PBE+D3(BJ) run on ZrSnSe4 in #156 finished: ρ = 5.784 g cm⁻³, avg. NN distance rNN = 2.701 Å, unit-cell parameter a = 3.781 Å, c-axis length = 12.19 Å, avg. distance from Se to its 3 NNs = 2.702 Å
DFT-PBEsol run on Cu3TeSe in Pm, 2 + 2 superlattice finished: ρ = 7.527 g cm⁻³, avg. NN distance rNN = 2.494 Å, unit-cell parameter a = 5.802 Å, unit-cell parameter b = 3.892 Å, c-axis length = 7.762 Å, ∠(a, c) of the conventional cell = 90.41 deg
DFT-r2SCAN run on Sn2GeSiO8 in Cmmm finished: unit-cell parameter a = 6.346 Å, unit-cell parameter b = 6.480 Å, c-axis length = 6.004 Å, ρ = 6.270 g cm⁻³, avg. NN distance rNN = 1.860 Å, avg. distance from Sn to its 6 NNs = 2.041 Å
DFT-PBEsol run on Pb3CdSe4 in #12 finished: calculated energy band gap = 0.61 eV